Calculated properties

Task: estimate the r²SCAN+rVV10 result for a ferroelectric Pca2_1 Hf$_{0.5}$Zr$_{0.5}$O$_{2}$(111) film sandwiched between Ru(0001) electrodes under short-circuit conditions (6 cation planes thick, ordered alloy, hcp Ru strained to fit the film, abrupt single-domain model, polarization counted from cubic fluorite, with 1/2 N added for each outermost cation at its top interface, polarized away from the top interface, at the interface that the polarization points toward) (remark: not checked against measurements).
Answer: number of contacts per unit area between film Hf and electrode Ru atoms 13.3 per nm², minimum Hf(film)–Ru(electrode) interatomic distance d$_{min}$ 3.01 Å and interatomic distance averaged over Hf(film)···Ru(electrode) contacts 3.31 Å